Computed values

Within rev-vdW-DF2, decomposition of adsorbed CF<sub>2</sub>C(O)CC(CF<sub>3</sub>)O to adsorbed CF<sub>3</sub>C(O)CCO and adsorbed CF<sub>2</sub> on the Ir(211) surface is found to have a d<sub>TS</sub>(C–C) of the breaking bond of 2.08 Å, a magnitude of the TS imaginary frequency with the slab atoms held fixed of 468 cm^-1, a q<sub>Bader</sub>(ads) at the TS of -0.67 e and a ZPE correction to the forward barrier of -0.06 eV. Within rev-vdW-DF2, the reaction star-C4* → CCC* + C* on Si-terminated tetragonal WSi2(112) (star-C4: three bare carbon atoms around a fourth) (remark: the surface itself rearranges) is found to have a d<sub>TS</sub>(C–C) of the breaking bond of 2.13 Å, a magnitude of the TS imaginary frequency with the slab atoms held fixed of 376 cm^-1, a q<sub>Bader</sub>(ads) at the TS of -4.44 e and a ZPE correction to the forward barrier of -0.06 eV. C6* chain formation from the C6* ring on rhodium (111) (chain-C6: a chain of bare carbon atoms, ring-C6: a ring of bare carbon atoms) was studied in rev-vdW-DF2, where its d<sub>TS</sub>(C–C) of the breaking bond equals 2.21 Å, its magnitude of the TS imaginary frequency with the slab atoms held fixed equals 460 cm^-1, its q<sub>Bader</sub>(ads) at the TS equals -1.03 e and its ZPE correction to the forward barrier equals -0.08 eV. Within rev-vdW-DF2, the reaction chain-C6* → CCCCC* + C* on Si-terminated C54-TiSi2(111) (chain-C6: a chain of bare carbon atoms) (remark: the surface itself rearranges) is found to have a d<sub>TS</sub>(C–C) of the breaking bond of 2.25 Å, a magnitude of the TS imaginary frequency with the slab atoms held fixed of 330 cm^-1, a q<sub>Bader</sub>(ads) at the TS of -6.38 e and a ZPE correction to the forward barrier of -0.09 eV. the surface reaction CHCCHCHC_ads → CCHCHC_ads + CH_ads on NbSi<sub>2</sub>(10-12), Si termination was studied in rev-vdW-DF2 (remark: the saddle has no imaginary mode on a rigid slab; the barrier may be too low, as DFT didn't follow the whole path), where its d<sub>TS</sub>(C–C) of the breaking bond equals 2.38 Å, its q<sub>Bader</sub>(ads) at the TS equals -3.82 e and its ZPE correction to the forward barrier equals -0.05 eV. Within rev-vdW-DF2, the elementary step CHCHC* → CHC* + CH* on Al<sub>3</sub>Sc(111) with mixed Al/Sc termination (remark: the saddle has no imaginary mode on a rigid slab) is found to have a d<sub>TS</sub>(C–C) of the breaking bond of 2.30 Å, a q<sub>Bader</sub>(ads) at the TS of -2.93 e and a ZPE correction to the forward barrier of -0.12 eV. Within rev-vdW-DF2, the decomposition of surface-bound C<sub>2</sub>H<sub>2</sub> to 2 surface-bound CH fragments on aluminum/iridium-terminated IrAl(110) is found to have a d<sub>TS</sub>(C–C) of the breaking bond of 2.18 Å, a magnitude of the TS imaginary frequency with the slab atoms held fixed of 316 cm^-1, a q<sub>Bader</sub>(ads) at the TS of -1.58 e and a ZPE correction to the forward barrier of -0.09 eV. the CH<sub>3</sub>CH* fragmentation step giving CH<sub>3</sub>* + CH* on a θ-CuAl<sub>2</sub>(001) slab terminated by Al was studied in rev-vdW-DF2, where its d<sub>TS</sub>(C–C) of the breaking bond equals 2.16 Å, its magnitude of the TS imaginary frequency with the slab atoms held fixed equals 523 cm^-1, its q<sub>Bader</sub>(ads) at the TS equals -1.94 e and its ZPE correction to the forward barrier equals -0.11 eV. decomposition of adsorbed CCCHCHCCC to adsorbed CCHCHCC and adsorbed C2 on the Mo(110) surface was studied in rev-vdW-DF2 (remark: the saddle has no imaginary mode on a rigid slab), where its d<sub>TS</sub>(C–C) of the breaking bond equals 2.22 Å, its q<sub>Bader</sub>(ads) at the TS equals -3.19 e and its ZPE correction to the forward barrier equals -0.05 eV. the reaction C<sub>2</sub>H<sub>5</sub>* → CH<sub>3</sub>* + CH<sub>2</sub>* on Al-terminated γ-TiAl(110) was studied in rev-vdW-DF2, where its d<sub>TS</sub>(C–C) of the breaking bond equals 2.05 Å, its magnitude of the TS imaginary frequency with the slab atoms held fixed equals 587 cm^-1, its q<sub>Bader</sub>(ads) at the TS equals -1.16 e and its ZPE correction to the forward barrier equals -0.11 eV. the reaction CH3C(C)C(C)CH3* → CH3C(C)CCH3* + C* on Ru(0001) was studied in rev-vdW-DF2, where its d<sub>TS</sub>(C–C) of the breaking bond equals 2.05 Å, its magnitude of the TS imaginary frequency with the slab atoms held fixed equals 329 cm^-1, its q<sub>Bader</sub>(ads) at the TS equals -1.07 e and its ZPE correction to the forward barrier equals -0.07 eV. Within rev-vdW-DF2, the reaction cyclo[CCHCHCHCH]* → CHCHCHCHC* on Si-terminated ZrSi2(021) (axes c < a < b) is found to have a d<sub>TS</sub>(C–C) of the breaking bond of 2.09 Å, a magnitude of the TS imaginary frequency with the slab atoms held fixed of 308 cm^-1, a q<sub>Bader</sub>(ads) at the TS of -1.77 e and a ZPE correction to the forward barrier of -0.14 eV. Within rev-vdW-DF2, C<sub>2</sub>H<sub>4</sub>_ad → 2 CH<sub>2</sub>_ad on Co(0001) is found to have a d<sub>TS</sub>(C–C) of the breaking bond of 2.03 Å, a magnitude of the TS imaginary frequency with the slab atoms held fixed of 464 cm^-1, a q<sub>Bader</sub>(ads) at the TS of -0.72 e and a ZPE correction to the forward barrier of -0.13 eV. Within rev-vdW-DF2, decomposition of adsorbed CHC(C)O to adsorbed CCO and adsorbed CH on the Cu(111) surface (remark: a lower path, on which other bonds change too, may exist) is found to have a d<sub>TS</sub>(C–C) of the breaking bond of 1.91 Å, a magnitude of the TS imaginary frequency with the slab atoms held fixed of 500 cm^-1, a q<sub>Bader</sub>(ads) at the TS of -1.05 e and a ZPE correction to the forward barrier of -0.06 eV. Within rev-vdW-DF2, the surface reaction CCHCHCHC_ads → CHCHC_ads + CHC_ads on TaSi<sub>2</sub>(10-12), Si termination (remark: the surface itself rearranges) is found to have a d<sub>TS</sub>(C–C) of the breaking bond of 2.08 Å, a magnitude of the TS imaginary frequency with the slab atoms held fixed of 294 cm^-1, a q<sub>Bader</sub>(ads) at the TS of -3.95 e and a ZPE correction to the forward barrier of -0.08 eV. the reaction CCCC* → CCC* + C* on Si-terminated NiSi2(111) was studied in rev-vdW-DF2 (remark: a much lower path may exist), where its d<sub>TS</sub>(C–C) of the breaking bond equals 2.29 Å, its magnitude of the TS imaginary frequency with the slab atoms held fixed equals 291 cm^-1, its q<sub>Bader</sub>(ads) at the TS equals -3.52 e and its ZPE correction to the forward barrier equals -0.07 eV. Within rev-vdW-DF2, the reaction CH3CH* → CH3* + CH* on Ni/Si-terminated NiSi(111) is found to have a d<sub>TS</sub>(C–C) of the breaking bond of 2.08 Å, a magnitude of the TS imaginary frequency with the slab atoms held fixed of 434 cm^-1, a q<sub>Bader</sub>(ads) at the TS of -1.31 e and a ZPE correction to the forward barrier of -0.08 eV. the decomposition of surface-bound C<sub>2</sub>H<sub>4</sub> to 2 surface-bound CH<sub>2</sub> fragments on aluminum/nickel-terminated NiAl(110) was studied in rev-vdW-DF2, where its d<sub>TS</sub>(C–C) of the breaking bond equals 2.22 Å, its magnitude of the TS imaginary frequency with the slab atoms held fixed equals 257 cm^-1, its q<sub>Bader</sub>(ads) at the TS equals -1.36 e and its ZPE correction to the forward barrier equals -0.14 eV. Within rev-vdW-DF2, CHCCHCHC* dissociation into CHCHC* + CHC* on the nitrogen-terminated (10-11) surface of ε-TaN (remark: the barrier may be far too high, as the path may not begin at the reactant's lowest pose) is found to have a d<sub>TS</sub>(C–C) of the breaking bond of 1.93 Å, a magnitude of the TS imaginary frequency with the slab atoms held fixed of 286 cm^-1, a q<sub>Bader</sub>(ads) at the TS of -2.03 e and a ZPE correction to the forward barrier of -0.03 eV. decomposition of adsorbed CCN to adsorbed CN and adsorbed atomic carbon on Al/Co-terminated CoAl(110) was studied in rev-vdW-DF2, where its d<sub>TS</sub>(C–C) of the breaking bond equals 1.68 Å, its magnitude of the TS imaginary frequency with the slab atoms held fixed equals 322 cm^-1, its q<sub>Bader</sub>(ads) at the TS equals -1.65 e and its ZPE correction to the forward barrier equals -0.05 eV. Within rev-vdW-DF2, C<sub>2</sub>H<sub>4</sub>_ad → 2 CH<sub>2</sub>_ad on W(110) is found to have a d<sub>TS</sub>(C–C) of the breaking bond of 2.13 Å, a magnitude of the TS imaginary frequency with the slab atoms held fixed of 449 cm^-1, a q<sub>Bader</sub>(ads) at the TS of -1.12 e and a ZPE correction to the forward barrier of -0.09 eV. the surface reaction CHCHCHCCH(a) → CHCHCCH(a) + CH(a) over Si-terminated IrSi(011) (axes b < a < c) was studied in rev-vdW-DF2, where its d<sub>TS</sub>(C–C) of the breaking bond equals 2.43 Å, its magnitude of the TS imaginary frequency with the slab atoms held fixed equals 303 cm^-1, its q<sub>Bader</sub>(ads) at the TS equals -2.28 e and its ZPE correction to the forward barrier equals -0.11 eV. Within rev-vdW-DF2, the surface reaction CH<sub>2</sub>CCHCHCHCHCC(a) → CH<sub>2</sub>CCHCH(a) + CHCHCC(a) over Si-terminated PtSi(011) (axes b < a < c) (remark: a much lower path may exist) is found to have a d<sub>TS</sub>(C–C) of the breaking bond of 2.08 Å, a magnitude of the TS imaginary frequency with the slab atoms held fixed of 421 cm^-1, a q<sub>Bader</sub>(ads) at the TS of -2.73 e and a ZPE correction to the forward barrier of -0.08 eV. the reaction CH3C(CH2)(CH3)N* → CH3C(CH3)N* + CH2* on Si-terminated Mo3Si(110) was studied in rev-vdW-DF2, where its d<sub>TS</sub>(C–C) of the breaking bond equals 2.07 Å, its magnitude of the TS imaginary frequency with the slab atoms held fixed equals 264 cm^-1, its q<sub>Bader</sub>(ads) at the TS equals -1.79 e and its ZPE correction to the forward barrier equals -0.06 eV.